DFT results

CaGeZn in P31m, neutral V_{Zn} defect, 27-atom host supercell
functional: r²SCAN
mean outward shift of the defect site's first shell of neighbours: 0.001 Å
largest shift of a host atom: 0.160 Å

CaCu11Si in P-1, neutral Cu vacancy (next to 8 Cu and 2 Si), 26-atom cell, from the pure elements
functional: r²SCAN
defect formation energy: 1.02 eV

AuInNi2Sb in P3m1, Sn_{Sb} defect, substitution level 1/6
functional: BEEF-vdW
substitution energy: -0.13 eV

AuIr2Mg3Y3 in P-62m, (10-10)-oriented surface, thickness t = 12.7 Å
functional: r2SCAN+SOC
work function: 2.93 eV

L12 Pd3Ti, Ru_{Ti} defect, substitution level 1/8
functional: r²SCAN
density of states within about 0.4 eV of the Fermi level: 0.409 states/eV per atom
spin polarisation near the Fermi level: -16.05 %
net spin moment of the cell: 4.132 μB
largest spin moment on one atom: 2.572 μB

Ba2OsHO6 in Cm, neutral O vacancy (site 4 of 5), 30-atom cell
functional: r²SCAN
remark: not the ground state
net spin moment of the cell: 5 μB

CoGe2RuSr in I-4m2
functional: GGA-PBEsol
density of states within about 0.4 eV of the Fermi level: 0.546 states/eV per atom

BeI3Rb in C2/m, (001)-oriented surface, thickness t = 18.0 Å
functional: HSE
ionization potential: 6.42 eV

ordered Ba0.25Sr0.5Ca0.25O in P4/mmm
functional: LDA (VWN)
mean electron mass: 0.53 electron masses

Nb2Ru3V3 in Cmmm
functional: PET-OMat-S (machine-learned potential)
bulk modulus: 222 GPa

ordered PbS0.5Se0.25Te0.25 in Pm, neutral S_{Se} defect, 32-atom host supercell
functional: HSE
calculated widest gap near the Fermi level: 0.681 eV
calculated gap between filled and empty levels: 0.681 eV

ordered Rb0.5Li0.5Cl in P4/nmm, neutral V_{Rb} defect, 32-atom host supercell
functional: r²SCAN
remark: doubtful: the moment doesn't fit the electron count, so bands are partly filled on this k-mesh
net spin moment of the cell: 0.569 μB
largest spin moment on one atom: 0.048 μB

Ag2Cu2O6Te in C2/m, (010)-oriented surface, thickness t = 13.2 Å
functional: r²SCAN
remark: not the ground state
net moment: 0.18 μB per atom

BaCuPdSb2 in P4/nmm
functional: GGA-PBEsol
density of states within about 0.4 eV of the Fermi level: 0.390 states/eV per atom

Mo6VW5 in Immm, (001)-oriented surface, thickness t = 19.9 Å
functional: HSE
remark: doubtful
density of states within about 0.2 eV of the Fermi level: 0.471 states/eV per atom

BaCu2Al in Pmmn
functional: r²SCAN
density of states within about 0.2 eV of the Fermi level: 0.529 states/eV per atom